GGA-PBE predicts that GeTaCSn (space group Pmm2) (at 10 GPa) has a DOS within ~0.2 eV of EF of 0.462 states/eV per atom. GGA-PBE predicts that Zr2RhAuSn2 (space group R3m) (remark: doubtful) has an orientationally averaged effective hole mass (harmonic average) of 0.597 m₀.